BaInAlO4 (space group I4mm) was studied in HSE06, where its formation energy equals -2.3 eV per atom. Within PET-OMat-S (machine-learned potential), IrCo6Ni5 (space group Cmmm) (+1.5% uniaxial strain along [001]) is found to have an energy relative to the unstrained cell of 1.424 meV/atom and a uniaxial stress, positive in tension of 2.714 GPa. Within r2SCAN, NbCrIr6 (space group P4/mmm) is found to have a volume of 14 Å³ per atom. Ag2VPO6 (space group C2/m) was studied in HSE06, where its calculated band gap equals 3.4 eV. Within r2SCAN, TiTaNiCu2 (space group P4/nmm) (-3.6% biaxial strain in the (110) plane, other dimensions held) is found to have a density of states within about 0.2 eV of the Fermi level of 0.451 states/eV per atom, an energy relative to the unstrained cell of 55.45 meV/atom and a mean in-plane stress, positive in tension of -19.34 GPa. Within PET-OMat-S (machine-learned potential), ordered Mg0.25Cd0.75S0.5Se0.5 (space group R3m) is found to have a shear modulus (Hill average) of 16.86 GPa, a Young's modulus (Hill average) of 45.34 GPa, an elastic constant C11 of 75.79 GPa, an elastic constant C12 of 37.14 GPa, an elastic constant C13 of 32.74 GPa and an elastic constant C33 of 80.75 GPa. Within HSE06, ScRuZn5 (space group P4/mmm) (-2.4% biaxial strain in the (001) plane) is found to have a density of states within about 0.2 eV of the Fermi level of 0.496 states/eV per atom, an energy relative to the unstrained cell of 4.504 meV/atom and a mean in-plane stress, positive in tension of -1.637 GPa. Within PBEsol, Fe2CoB2 (space group Immm) (at 15 GPa) is found to have a net magnetic moment of 0.7 μB per atom. LuFeC2 (space group P4/nmm) was studied in r2SCAN, where its transverse speed of sound in a polycrystal equals 3.227 km/s and its elastic Debye temperature equals 477.3 K. WZ AlAs (+2% uniaxial strain along [0001]) was studied in PBEsol, where its mean electron effective mass equals 0.29 electron masses. Experimentally, unstrained AlAs (zincblende, F-43m) has an electron mass of 0.35 m_e (300 K). Within HSE06, PbHSeBr (space group P63mc) is found to have a volume of 29 Å³ per atom. Ta3Pd2PtIn3 (space group P-62m) was studied in MACE-MPA-0 (machine-learned potential), where its bulk modulus equals 159 GPa.